Simulation summary

With r2SCAN+rVV10, we obtain for the ligand transfer F* + TiCl4 → Cl* + TiFCl3, which hands Cl to a top Hf atom (originally bonded to 6 F; already with 2 Cl in place of as many F) on HfF4(100) (surface area of 1.52 nm² per cell) (remark: other bonds change too) a d(Cl–Hf) of the new bond in the product of 2.37 Å.